Simulation summary

| crystal | case | functional | Si-Ge distance at the transition state (a bond that the reaction forms) [Å] | H-Ge distance at the transition state (a bond that the reaction forms) [Å] | Si-H distance at the transition state (a bond that the reaction breaks) [Å] | lower bound on the transition state's imaginary frequency [cm-1] |
|---|---|---|---|---|---|---|
| otherwise H-covered Si(001) with a (2×1) reconstruction | reaction SiH3CH3(g) → SiH2CH3* + H* (dissociative adsorption) at the two atoms of one dimer (bare Ge and bare Ge), slab model with a 2.36 nm² lateral cell | r²SCAN+rVV10 | 2.80 | 1.65 | 1.80 | 210 |